When the Ti<sub>3</sub>Sn(111) surface (space group Pm-3m) is calculated with r2SCAN+rVV10, the surface energy per unit area is 1.79 J m⁻².

When the Lu<sub>3</sub>Pd<sub>4</sub>(10-10) surface (space group R-3) is calculated with r2SCAN+rVV10, the surface energy per unit area is 1.59 J m⁻².